Within r2SCAN, an In atom (bonded to 6 O; 3.98 Å from the defect) at an O vacancy (charge +2; the missing O was bonded to 3 In and 1 Ga; nearest metals Ga at 1.8 Å, In at 2.1 Å, In at 2.1 Å, In at 2.6 Å and Ga at 3.8 Å) in a-In-Ga-O (cation ratio In:Ga = 2:1) (remark: not checked against measurements; a learned potential made the glass; includes a lasting rearrangement of the glass; without the cell's charged background, about 0.2 eV higher per unit of positive charge; with the core hole its sign may differ) is found to have an initial-state In 1s binding-energy shift (relative to its element's mean in the defect-free film) of 0.18 eV and an initial-state In 1s binding-energy shift (relative to the same atom without the defect) of 0.33 eV.